First-principles data

cubic ordered LaAs0.25P0.75 (#221) was studied in r2SCAN+rVV10, where its ΔEf equals -1.82 eV atom⁻¹.